Ba₃SiO₅ (#140), substitutional Ru on the Si site (RuSi), substitution level 1/4 by DFT (r2SCAN) (remark: doubtful) => calculated largest energy gap near the Fermi level 0.976 eV